DFT results

Crystal, Space group, Theory, N(E) within ~0.4 eV of E_F [states/eV per atom]
BaSrCuO2F2, Cmcm, HSE06, 0.088